Computed values

| crystal | system | method | remark | result |
|---|---|---|---|---|
| otherwise H-terminated Si0.75Ge0.25(001)-(2×1), coherently strained to Si (−1.0% strain) | reaction SiHCl3(g) → SiHCl2* + Cl* (dissociative adsorption) at the two atoms of one dimer (bare Si and bare Si), 2.36 nm² supercell | RPBE//r2SCAN+rVV10 | not checked against measurements; one random arrangement of the alloy | adsorption energy before reaction (negative if bound) 0.17 eV; reaction energy (from the separated reactants to the product) -1.48 eV |
| O interstitial in amorphous Ga-Zn-O (Ga:Zn = 1:5) | charge -2, as an oxide ion, with O bonded to Zn at 1.99 Å, Zn at 2.02 Å, Zn at 2.06 Å, Zn at 2.09 Å | DFT (r2SCAN) | a learned potential made the glass | highest harmonic wavenumber of the defect's atoms, with the host held 475 cm-1; Bader charge of that O -1.28 e |
| amorphous Si3N4 with 4.3 NH2 and 4.3 NH per nm² | band of the rock of NH2 bonded to Si (the lower in wavenumber of 2 such; 4 modes per cell), 1.2 nm² cell | DFT (PBEsol) | such values missed their lab check in r2SCAN+rVV10; one small patch, and a learned potential made the glass | harmonic wavenumber (intensity-weighted mean) 858 cm-1 |
| monoclinic (P21/c) HfO2 where Y and Ti occupy 6.25% and 3.12% of the cation sites and compensating vacancies occupy 1.56% of the O sites | 0 GPa, Hf29Y2TiO63 quasirandom supercell, single configuration | DFT (r2SCAN) | - | mean static permittivity (at fixed strain) 17.8; lowest principal static permittivity (at fixed strain) 15.3; middle principal static permittivity (at fixed strain) 18.2; highest principal static permittivity (at fixed strain) 19.8 |